DFT results

With GGA-PBEsol, we obtain for intermetallic PtAu3 in C2/m, No. 12 ((001) in-plane biaxial strain of +2.4%) a lowest zone-centre optic mode frequency (negative when imaginary) of 48.53 cm^-1. Calculations on intermetallic MgCuPdZn in F-43m, No. 216 with GGA-PBEsol yield a lowest zone-centre optic mode frequency (negative when imaginary) of 117.8 cm^-1. With GGA-PBEsol, we obtain for the yttrium copper telluride YCuTe2 in P2/m, No. 10 a lowest zone-centre optic mode frequency (negative when imaginary) of 54.69 cm^-1. With GGA-PBEsol, we obtain for the rubidium indium scandium sulfide Rb2InScS4 in P-3m1, No. 164 a lowest zone-centre optic mode frequency (negative when imaginary) of 48.38 cm^-1, a mean electronic dielectric constant ε_∞ of 5.750, a n_avg (long-wavelength limit, mean over directions) of 2.398 and a n_e − n_o of -0.308. With LDA, we obtain for zinc gallium telluride in P-42m, No. 111 a lowest zone-centre optic mode frequency (negative when imaginary) of 51.64 cm^-1. Calculations on RbAsCl3F in P1, No. 1 with SevenNet-l3i5 (machine-learned potential) (remark: doubtful: it relaxed to a cell whose proportions differ from the given one's by over 8%) yield a lowest zone-centre optic mode frequency (negative when imaginary) of 41.93 cm^-1. With GGA-PBEsol, we obtain for the scandium indium sulfide Sc3InS6 in R3, No. 146 a lowest zone-centre optic mode frequency (negative when imaginary) of 86.51 cm^-1, a mean electronic dielectric constant ε_∞ of 8.963, a n_avg (long-wavelength limit, mean over directions) of 2.994 and a n_e − n_o of 0.027. With GGA-PBEsol, we obtain for ordered Sn0.5Si0.5C3 in P3m1, No. 156 a lowest zone-centre optic mode frequency (negative when imaginary) of 90.75 cm^-1. Calculations on ScAg3As2O8 in C2/m, No. 12 (external pressure of 2 GPa) with GGA-PBEsol yield a lowest zone-centre optic mode frequency (negative when imaginary) of -33.85 cm^-1. With r²SCAN, we obtain for intermetallic CaLaAuZn in F-43m, No. 216 a lowest zone-centre optic mode frequency (negative when imaginary) of 59.68 cm^-1, a total EPC strength λ of 0.548 and an electron mean free path (EMFP) at 300 K of 5.240 nm. With r²SCAN, we obtain for GdTaO4 in P2/c (+1.5% shear strain between [010] and [100]) a lowest zone-centre optic mode frequency (negative when imaginary) of 106.3 cm^-1. Calculations on Mg2Zn3Se4Te in R3m, No. 160 with SevenNet-0 (machine-learned potential) yield a lowest zone-centre optic mode frequency (negative when imaginary) of 31.05 cm^-1. Calculations on antiperovskite Sr3SnO in Pm-3m with SevenNet-l3i5 (machine-learned potential) yield a lowest zone-centre optic mode frequency (negative when imaginary) of 67.07 cm^-1. With LDA, we obtain for aluminum monotelluride in P-3m1, No. 164 a lowest zone-centre optic mode frequency (negative when imaginary) of 47.93 cm^-1. With MACE-MPA-0 (machine-learned potential), we obtain for niobium disilicide in Cmcm, No. 63 (+2.4% biaxial strain in (001), no Poisson relaxation) a lowest zone-centre optic mode frequency (negative when imaginary) of 58.08 cm^-1. Calculations on intermetallic Zr2Al in I4/mcm, No. 140 with r²SCAN yield a lowest zone-centre optic mode frequency (negative when imaginary) of 103.0 cm^-1. Calculations on Cd2Zn2SeTe3 in P-4m2, No. 115 with Stillinger-Weber (force field) yield a lowest zone-centre optic mode frequency (negative when imaginary) of 56.00 cm^-1. With PET-OMAD-S (machine-learned potential), we obtain for the gold gallium antimonide Au2GaSb in R-3m, No. 166 (remark: doubtful: it relaxed to a cell whose proportions differ from the given one's by over 8%) a lowest zone-centre optic mode frequency (negative when imaginary) of 70.46 cm^-1. Calculations on In5GaAs3PSb2 in P1, No. 1 ((010) in-plane biaxial strain of +1.2%) with r²SCAN yield a lowest zone-centre optic mode frequency (negative when imaginary) of 44.23 cm^-1. Calculations on BaZn2GeAl in I4mm with HSE yield a lowest zone-centre optic mode frequency (negative when imaginary) of 76.69 cm^-1. With PET-OMat-S (machine-learned potential), we obtain for ordered GaP0.8Sb0.2 in R3m, No. 160 a lowest zone-centre optic mode frequency (negative when imaginary) of 42.24 cm^-1, a lattice thermal conductivity at 300 K, averaged over x, y and z of 14.38 W/m-K, an in-plane (⊥ c) lattice thermal conductivity at 300 K of 17.86 W/m-K, a κ_L,c(300 K) of 7.419 W/m-K and a mean κ_lat of the monoisotopic crystal at T = 300 K of 14.79 W/m-K. With GGA-PBEsol, we obtain for the titanium tungsten vanadium germanide TiWV2Ge2 in P4mm, No. 99 a lowest zone-centre optic mode frequency (negative when imaginary) of 100.2 cm^-1. Calculations on Ta4GaC2P in P-6m2, No. 187 with MACE-MPA-0 (machine-learned potential) yield a lowest zone-centre optic mode frequency (negative when imaginary) of 67.98 cm^-1. Calculations on Ga2S2Se in Imm2 with r²SCAN yield a lowest zone-centre optic mode frequency (negative when imaginary) of 51.74 cm^-1, a lattice thermal conductivity at 300 K, averaged over x, y and z of 11.01 W/m-K and a mean κ_lat of the monoisotopic crystal at T = 300 K of 11.40 W/m-K.